TiZr3Se4Te4 (P3m1) | PBE+D3(BJ) | V/N 25.3 A^3/atom
lutetium niobate (No. 4) | SevenNet-l3i5 (machine-learned potential) | V/N 12.0 A^3/atom